Computed values

compound, space group, case, functional, remark, Eb of one added P atom [eV], relaxation volume Ω_rel of an interstitial phosphorus atom [Å³]
Ti4GaN2, #63, P_i center, r²SCAN, with one N atom pushed out of its site, -3.42, 19.9